Simulation summary

| formula | case | functional | remark | result |
|---|---|---|---|---|
| gallium vacancy near the interface of Al2O3 with the (0001) surface of GaN | 0.8 Å deep in GaN, interface 1, Ga-face (0001) GaN/Al2O3 | r²SCAN | one site in one model; a metastable level in HSE06; the defect moves or rebonds away from this site; includes a wider rearrangement of the stack; a broken-symmetry spin state; the same calculation in HSE06 missed its lab check | ε(+1/0) − E_VBM, GaN 1.06 eV |
| interfacial N dangling bond backed by three Ga, with F added, in SiO2 on the polar faces of GaN | 1.1 Å deep in GaN, interface 2, N-face (000-1) GaN/SiO2 | HSE06 | one site in one model; one charge is only metastable; a lower structure may be missing; the carrier is trapped on other atoms nearby; this method missed its lab check | ε(+2/+1) − E_VBM, GaN -0.33 eV |
| N vacancy near the interface of Si3N4 on polar GaN surfaces | 5.1 Å into amorphous Si3N4 from interface 1 (Ga face, (0001), of GaN) | TASK | one site in one model; one charge is only metastable; the glass itself may hold the carrier; includes a wider rearrangement of the stack; the carrier is trapped on other atoms nearby; the same calculation in HSE06 missed its lab check | ε(+2/+1) − E_VBM, GaN 0.07 eV |